Calculations on HfCu$_{6}$Al$_{6}$ (Immm) with r2SCAN yield a product of resistivity and electron mean free path along the least favourable axis of 17.3 ×10⁻¹⁶ Ω m².
Calculations on YMoFe (R-3m) with r2SCAN yield a product of resistivity and electron mean free path along the least favourable axis of 42.5 ×10⁻¹⁶ Ω m² and a spin polarization of the current of 13 %.